Calculated properties

With r2SCAN+rVV10, we obtain for AgGeSiTe4 (space group P2/c) a theoretical least direct gap of 0.41 eV.